[ωB97M-V//r²SCAN+rVV10] hydroxylated (101) surface of α-cristobalite SiO2, 4.9 OH nm⁻², all single silanols, reaction O-Si(SiCl3)Cl2* + NH3 → O-Si(SiCl3)Cl(NH2)* + HCl (co-reactant's ligand exchange; following O-H* + Si2Cl6 → O-Si(SiCl3)Cl2* + HCl; the grafted Si is bonded to one O of the surface; SiCl3 = trichlorosilyl), 1.63 nm² cell (remark: r2SCAN+rVV10 missed its lab check on barriers; the saddle covers only part of the step): activation barrier (from the adsorbed state) = 0.61 eV, transition-state energy (relative to the separated reactants) = -0.25 eV, reverse barrier (from an intermediate) = 0.53 eV, overall barrier (largest rise from any state to a later one, desorption included) = 1.03 eV
[HSE06-D3(BJ)//r²SCAN+rVV10] (2×1)-reconstructed Si(100) surface with each dimer atom capped by a single Cl, etch step (*Si)2(*SiCl)SiCl + HCl(g) → (*Si)2SiCl2 + *SiHCl (HCl breaking the Si-Si dimer bond; biaxially strained by -2%), 1.14 nm² cell (remark: r2SCAN+rVV10 missed its lab check on barriers): activation barrier (from the adsorbed state) = 1.96 eV, transition-state energy (relative to the separated reactants) = 1.78 eV, reverse barrier = 1.62 eV, overall barrier (largest rise from any state to a later one) = 1.96 eV